With optB88-vdW//rev-vdW-DF2, we obtain for Al(CH3CH(CH2)CH3)2F adsorbed on Al-terminated Al3Ti(110) (remark: the same calculation in rev-vdW-DF2 missed its lab check on binding energies; some starts fell apart, so it may be short-lived) a harmonic free energy of adsorption at 10 Pa (200 °C) of -0.18 eV, a harmonic free energy of adsorption at 10 Pa (300 °C) of 0.12 eV and a harmonic free energy of adsorption at 10 Pa (400 °C) of 0.42 eV. With HSE06 on r2SCAN geometries, we obtain for an O atom (bonded to 2 In and 1 Ga; 2.68 Å from the defect) at an O vacancy holding one H (charge +1; as H on metal; the missing O was bonded to 3 In and 1 Zn; nearest metals Zn at 2.1 Å, In at 2.1 Å, In at 2.6 Å, In at 2.8 Å and Ga at 3.0 Å) in InGaZnO₄ with an amorphous structure (remark: such values missed their lab check; a learned potential made the glass; the structure isn't a minimum in HSE06) a quadrupole coupling C_Q of ¹⁷O of 6.57 MHz. Calculations on the Pd–Sn pair (neutral atoms, isolated) (lowest electronic state found, spin-unrestricted) with scalar-relativistic r2SCAN (remark: spin-contaminated, so the true ground state's may differ) yield a net number of unpaired spins (0.6 Å apart) of 0.00. With DFT-r2SCAN, we obtain for B on Si sites of the (011) twin boundary in the C54 polymorph of TiSi₂ (0.88 solute atoms per nm², with a the shortest axis and c the longest) a shortest B-Si distance of 2.07 Å, a shortest B-Ti distance of 2.42 Å, a Bader charge of the B solute of -1.16 e and an expansion normal to the boundary, relative to the clean one of -0.04 Å. With r2SCAN+rVV10, we obtain for a C atom (bonded to 3 H and In; one of 3 alike) of intact adsorbed InMe3 on Ru(0001) with a quarter monolayer of atomic oxygen adsorbed at hcp hollows in a (2×2) arrangement (coverage 0.99 per nm²) (remark: at best metastable, as a reacted form is lower) a shortest bond length C-H of 1.09 Å, a longest bond length C-H of 1.11 Å, a bond length C-In of 2.22 Å and a height above the adsorbate-free surface's top heavy atom of 1.8 Å. With LDA on r2SCAN+rVV10 geometries, we obtain for a P4mm PbTiO₃(001) ferroelectric capacitor with SrO-terminated SrRuO₃(001) top and bottom electrodes in short circuit (17 cation planes thick, ending in TiO2, at -2% biaxial strain, cubic perovskite SrRuO3 strained to fit the film, abrupt single-domain model) (remark: not checked against measurements; sensitive to spin; carriers spilled into the film in r2SCAN+rVV10, so barriers and fields reflect a pinned band edge, not the interface) an out-of-plane electric field in the film (negative if it opposes the polarization) of -5.6 MV/cm. Calculations on the aqueous half-reaction [RuF6]²⁻ + e⁻ ⇌ [RuF6]³⁻ with PBE0-D3(BJ)/SMD//B3LYP-D4 with no outer waters and a literature proton hydration energy (remark: the same calculation in ωB97M-V/SMD missed its lab check; the method's mean absolute error on like measurements is 0.38 V) yield a standard reduction potential vs SHE of -0.65 V. With r2SCAN on HSE06 geometries, we obtain for the point defect Nᵢ in c-boron nitride (charge +1, spin 1, about D2d symmetry, nucleus: B with 4 N at 1.53 to 1.58 Å, 2.51 Å from the atom with the most spin, mean of 4 alike) a quadrupole coupling eQVzz/h of ¹¹B of -0.45 MHz and a net spin on the atom (in its Voronoi cell) of -0.001 electrons. With DD-PBE0 on r2SCAN geometries, we obtain for lithium interstitial in hydrogenated SiCN glass, 39 at.% hydrogen (charge +1, Fermi level at mid-gap, mean over cells' lowest sites) (remark: not checked against measurements; the glass is a bond-switching model; the glass settled further in some cells) a solution energy (against a free Li atom) of -2.26 eV. With r2SCAN+rVV10//rev-vdW-DF2, we obtain for the elementary step HCOOH* + * → CHOH* + O* on Mo(110) (remark: not checked against measurements) a reaction energy (each species adsorbed separately) of -1.21 eV. Calculations on the reaction Ta(Cp)* → Ta* + (Cp)* on N-terminated ε-TaN(10-11) with harmonic transition-state theory on rev-vdW-DF2 (remark: this method missed its lab check on barriers; the saddle has no imaginary mode on a rigid slab) yield a log10 of the forward rate constant in s⁻¹ (200 °C) of -19.3, a log10 of the forward rate constant in s⁻¹ (300 °C) of -13.8, a log10 of the forward rate constant in s⁻¹ (400 °C) of -10.0 and a log10 of the backward rate constant in s⁻¹ (300 °C, per site at unit coverages) of -1.9. Calculations on the aqueous-phase reaction between H₂O and Al(OH)₂(SbH₂)(H₂O) forming Al(OH)₃(H₂O) and SbH₃ (undissociated molecules at 1 mol/L in pure water, no explicit solvent) with DLPNO-CCSD(T)/CBS//B3LYP-D4 plus ωB97M-V/SMD solvation (remark: checked against only a few measurements) yield a Gibbs energy of reaction at 25 °C of -83.8 kJ/mol.